DFT results

When the SiH3OC(CH3)(CHC(CH3)(O)) surface species on Co(0001) is calculated with RPBE//rev-vdW-DF2 (remark: the same calculation in rev-vdW-DF2 missed its lab check; a lower, chelated state may have been missed; some starts fell apart, so it may be short-lived), the adsorption energy (negative values indicate binding) is 0.50 eV and the ΔE_form (ref. CH4(g), H2O(g), SiH4(g), H2(g)) is 6.71 eV.

We ran ωB97M-V//r2SCAN+rVV10 on Si(OEt)4 adsorbed on bare Si(100), with buckled dimers (p(2×2)) (coverage 0.85 × 10¹⁴ cm⁻², molecular state) (remark: the same calculation in r2SCAN+rVV10 missed its lab check; at best metastable, as a reacted form is lower in r2SCAN+rVV10) and found that its E_ads (negative for stable adsorption) is -1.92 eV.

When (2,4-dimethylpentadienyl)(ethylcyclopentadienyl)ruthenium adsorbed on amorphous SiO2 with 4.1 OH per nm² (coverage 0.69 per nm², intact) is calculated with ωB97M-V//r2SCAN+rVV10 (remark: the same calculation in r2SCAN+rVV10 missed its lab check; one small patch, and a learned potential made the glass; the surface is metastable, as it has a lower form), the E_ads (negative for stable adsorption) is -1.31 eV.

When TiCl4 on the chlorinated (-111) surface of monoclinic HfO2, carrying 2.3 terminal and 6.9 bridging Cl per nm² (coverage 0.76 × 10¹⁴ cm⁻², molecular state) is calculated with HSE06-D3//r2SCAN+rVV10 (remark: not checked against measurements), the E_ads (negative for stable adsorption) is -0.58 eV.